Fr3Ag3As2 [R-3m] | HSE | calculated least direct gap 1.99 eV | calculated band gap with spin-orbit coupling 1.92 eV | calculated least direct gap with spin-orbit coupling 1.99 eV
La3YSe4 [Cmmm] | r²SCAN+rVV10 | width of hyperbolic range 0.00 eV | mean interband ε2 from 800 to 2500 nm 4.0
V2Mo3Ru [I41/amd] | r²SCAN | electrons per atom (filled shells, V 3d) 3.8 | band centre from the Fermi level (filled shells, V 3d) -2.07 eV | electrons per atom (filled shells, Mo 4d) 5.2 | band centre from the Fermi level (filled shells, Mo 4d) -2.92 eV | electrons per atom (filled shells, Ru 4d) 7.2 | band centre from the Fermi level (filled shells, Ru 4d) -3.43 eV
Mg2Pt5ZnSi2 [P4/mbm] | r²SCAN | resistivity times mean free path along worst axis 21.7 ×10⁻¹⁶ Ω m²
BiFeO3 [R3m] | r²SCAN+U | electrons per atom (filled shells, Bi 6s) 1.7 | band centre from the valence band top (filled shells, Bi 6s) -8.40 eV | electrons per atom (filled shells, Bi 6p) 1.4 | band centre from the valence band top (filled shells, Bi 6p) -3.24 eV | electrons per atom (filled shells, Fe 3d) 5.7 | band centre from the valence band top (filled shells, Fe 3d) -5.31 eV
PtAu2Bi6 [P-31m] | r²SCAN+rVV10 | volume 28.3 Å³/atom
BaMg2Zn2 [I4/mmm] | r²SCAN | resistivity times mean free path along worst axis 15.5 ×10⁻¹⁶ Ω m²
Sc6ZrIn [P4/mmm] | r²SCAN | volume 23.8 Å³/atom
BaPd2In [Pmmn] | r²SCAN | nearest neighbours (Pd–In) 2.72 Å | nearest neighbours (Ba–Pd) 3.23 Å
BaMn(CO3)F2 [P63/m] | r²SCAN+U | quadrupole coupling size (Mn) 34.9 MHz | highest NQR line (Mn) 10.5 MHz | field gradient Vzz (C) 3.17 ×10²¹ V/m² | field gradient's asymmetry (C) 0.00 | field gradient Vzz (O) 11.2 ×10²¹ V/m² | field gradient's asymmetry (O) 0.73
VPd6Au [P4/mmm] | r²SCAN | mean Bader charge (V) 1.33 e | mean Bader charge (Pd) -0.19 e | mean Bader charge (Au) -0.21 e
BaNpHfO6 [P-31c] | r²SCAN+U | magnetic moment 0.11 μB/atom
Ti5RuIr4 [P4/mmm] | r²SCAN | wavelength (dip in reflectance) 670 nm | reflectance (dip in reflectance) 42 %
Sr2InOsO6 [P21/c] | HSE | calculated least direct gap 2.55 eV
Mg3ZrCu4 [R-3m] | r²SCAN | nearest neighbours (Mg–Cu) 2.70 Å | nearest neighbours (Zr–Cu) 2.71 Å
NbVS2 [Pnma] | r²SCAN | quadrupole coupling size (V) 4.87 MHz | highest NQR line (V) 1.01 MHz